Calculated properties

[TASK] an O vacancy with added F near the interface of SiO2 on relaxed Si0.25Ge0.75(001), 0.0 Å into the amorphous SiO2 from interface 1 (remark: one site in one model; one charge is only metastable; its depth differs with its charge; the same calculation in HSE06 missed its lab check): Fermi level position above the Si0.25Ge0.75 VBM where the stable charge state changes between +1 and 0 = -0.10 eV